Computed values

According to r²SCAN + transition-state theory, H_i in low-density a-InGaZnO<sub>4</sub> (ρ = 4.75 g/cm³) (168-atom supercell, sample 7) (remark: a learned potential made the glass; not checked against measurements) has a proton/deuteron diffusivity ratio (100 °C) of 1.6, a proton/deuteron diffusivity ratio (200 °C) of 1.6, a proton/deuteron diffusivity ratio (300 °C) of 1.6 and a proton/deuteron diffusivity ratio (400 °C) of 1.5.
According to r²SCAN + transition-state theory, H interstitial in amorphous Ga-Zn-O (Ga:Zn = 1:2) (156-atom supercell, sample 6) (remark: a learned potential made the glass; not checked against measurements) has a proton/deuteron diffusivity ratio (100 °C) of 2.7 and a proton/deuteron diffusivity ratio (400 °C) of 1.7.
At the r²SCAN + transition-state theory level, a-In-Sn-Zn-O (In:Sn:Zn = 3:1:2) containing an H_i defect (145-atom supercell, sample 5) (remark: a learned potential made the glass; not checked against measurements) shows a proton/deuteron diffusivity ratio (100 °C) of 1.9, a proton/deuteron diffusivity ratio (200 °C) of 1.8, a proton/deuteron diffusivity ratio (300 °C) of 1.7 and a proton/deuteron diffusivity ratio (400 °C) of 1.7.